| Compound | Symmetry | Theory | Remark | Result |
|---|---|---|---|---|
| Ba₅Sb₂OTe | P4/mmm | N12 | without LO-TO splitting | highest phonon wavenumber at q = 0 (without LO–TO splitting) 215 cm^-1 |
| Zr₄CoPd | I422 | HSE06 | - | calculated energy gap 0.00 eV |